At the r²SCAN+U level, the copper molybdenum oxide Cu3Mo2O9 (Pnma) shows a net moment of 0.00 μB/atom.

According to r2SCAN, ZrMo3B2C2 (Amm2) has a net moment of 0.00 μB/atom.

According to r²SCAN+rVV10, the holmium palladium oxide Ho2PdO4 (Cmce) (remark: 4f moments left out) has a net moment of 0.00 μB/atom.

At the r²SCAN+U level, Cs2Ni3F8 (C2/m) (remark: the magnetic order is undecided) shows a net moment of 0.15 μB/atom.

According to r²SCAN+rVV10, cubic potassium hexachlorotellurate (Fm-3m) has a net moment of 0.00 μB/atom.

According to r²SCAN+U+rVV10, the copper cobalt oxide Cu2CoO4 (Fd-3m) has a net moment of 0.14 μB/atom.

According to r2SCAN, the strontium iridium germanide SrIr2Ge2 (I4/mmm) has a net moment of 0.00 μB/atom.

At the r2SCAN level, cubic AlLiK2F6 (Fm-3m) shows a net moment of 0.00 μB/atom.

According to r²SCAN+rVV10, Al4ZnAs4Se (R3m) has a net moment of 0.00 μB/atom.

According to r2SCAN, the barium copper oxide BaCu3O4 (Cmmm) has a net moment of 0.00 μB/atom.

At the r²SCAN+rVV10 level, the lead tin telluride Pb7SnTe8 (Fm-3m) shows a net moment of 0.00 μB/atom.

According to r²SCAN+U, CoAl2O4 (Fd-3m) has a net moment of 0.00 μB/atom.